Simulation summary

| Crystal | Space group | Functional | Formation energy per atom [eV per atom] |
|---|---|---|---|
| GeMoO5 | P4/n, no. 85 | r²SCAN | -1.91 |